{"formula": "RbNaO", "sg": "P4/nmm", "xc": "revPBE+D3(BJ)", "calculated band gap [eV]": 0.94}
{"formula": "CsCl-type AlNi", "case": "+2% strain along the [111] axis, no transverse cell relaxation", "xc": "PET-OMAD-S (machine-learned potential)", "total energy per atom referenced to zero strain [meV per atom]": 4.174, "σ (uniaxial, tension positive) [GPa]": 5.527}